DFT results

Formula & Space group & Method & Result \\
\hline
Ba6Au3P & P21/c, monoclinic & r2SCAN meta-GGA & plasma frequency 1.19 eV; rms Fermi velocity 1.94 ×10⁵ m/s; resistivity times mean free path 75.3 ×10⁻¹⁶ Ω m²; lowest plasma frequency 1.06 eV; highest plasma frequency 1.32 eV; resistivity times mean free path along best axis 62.4 ×10⁻¹⁶ Ω m² \\
Ca3Zn6Ga5 & Pmmn, orthorhombic & r2SCAN meta-GGA & plasma frequency 4.18 eV; rms Fermi velocity 6.80 ×10⁵ m/s; resistivity times mean free path 20.0 ×10⁻¹⁶ Ω m²; lowest plasma frequency 3.64 eV; highest plasma frequency 4.89 eV; resistivity times mean free path along best axis 14.4 ×10⁻¹⁶ Ω m² \\
BiHfSnO6 & P42nm & r2SCAN meta-GGA & plasma frequency 2.35 eV; rms Fermi velocity 3.78 ×10⁵ m/s; resistivity times mean free path 33.9 ×10⁻¹⁶ Ω m²; lowest plasma frequency 0.52 eV; highest plasma frequency 2.85 eV; resistivity times mean free path along best axis 23.0 ×10⁻¹⁶ Ω m² \\
BaPdPt2 & R-3m & r2SCAN meta-GGA & plasma frequency 2.63 eV; rms Fermi velocity 2.92 ×10⁵ m/s; resistivity times mean free path 24.3 ×10⁻¹⁶ Ω m²; lowest plasma frequency 1.28 eV; highest plasma frequency 3.09 eV; resistivity times mean free path along best axis 18.1 ×10⁻¹⁶ Ω m² \\
TaW2Se4S2 & R3m, rhombohedral & r²SCAN+rVV10 & plasma frequency 1.58 eV; rms Fermi velocity 2.75 ×10⁵ m/s; resistivity times mean free path 59.1 ×10⁻¹⁶ Ω m²; lowest plasma frequency 0.37 eV; highest plasma frequency 1.91 eV; resistivity times mean free path along best axis 40.3 ×10⁻¹⁶ Ω m² \\
NiCo2MnTe6 & R3, rhombohedral & r2SCAN meta-GGA & plasma frequency 2.86 eV; rms Fermi velocity 4.30 ×10⁵ m/s; resistivity times mean free path 28.6 ×10⁻¹⁶ Ω m²; lowest plasma frequency 2.58 eV; highest plasma frequency 3.34 eV; resistivity times mean free path along best axis 24.0 ×10⁻¹⁶ Ω m² \\
ordered Ba0.2Ca0.8Mg & P4/mmm, tetragonal & r2SCAN meta-GGA & plasma frequency 4.23 eV; rms Fermi velocity 5.34 ×10⁵ m/s; resistivity times mean free path 16.4 ×10⁻¹⁶ Ω m²; lowest plasma frequency 3.62 eV; highest plasma frequency 4.51 eV; resistivity times mean free path along best axis 14.6 ×10⁻¹⁶ Ω m² \\
Cu3WTe4 & P-43m & r²SCAN+rVV10 & plasma frequency 1.74 eV; rms Fermi velocity 2.36 ×10⁵ m/s; resistivity times mean free path 40.7 ×10⁻¹⁶ Ω m²; spin polarisation of current 82 % \\
CuPtAsS2 & Cmc21, orthorhombic & r2SCAN meta-GGA & plasma frequency 0.57 eV; rms Fermi velocity 2.52 ×10⁵ m/s; resistivity times mean free path 393 ×10⁻¹⁶ Ω m²; lowest plasma frequency 0.48 eV; highest plasma frequency 0.65 eV; resistivity times mean free path along best axis 312 ×10⁻¹⁶ Ω m² \\
PtRhSe4 & C2/m, monoclinic & r²SCAN+rVV10 & plasma frequency 3.79 eV; rms Fermi velocity 6.75 ×10⁵ m/s; resistivity times mean free path 24.2 ×10⁻¹⁶ Ω m²; lowest plasma frequency 2.98 eV; highest plasma frequency 4.23 eV; resistivity times mean free path along best axis 19.0 ×10⁻¹⁶ Ω m² \\
Ti6C2O3N & C2/m, monoclinic & r2SCAN meta-GGA & plasma frequency 5.09 eV; rms Fermi velocity 4.81 ×10⁵ m/s; resistivity times mean free path 9.83 ×10⁻¹⁶ Ω m²; lowest plasma frequency 2.81 eV; highest plasma frequency 5.99 eV; resistivity times mean free path along best axis 7.35 ×10⁻¹⁶ Ω m² \\
InGeTe3 & P21/m & r²SCAN+rVV10 & plasma frequency 2.25 eV; rms Fermi velocity 4.53 ×10⁵ m/s; resistivity times mean free path 50.4 ×10⁻¹⁶ Ω m²; lowest plasma frequency 1.53 eV; highest plasma frequency 2.92 eV; resistivity times mean free path along best axis 37.6 ×10⁻¹⁶ Ω m² \\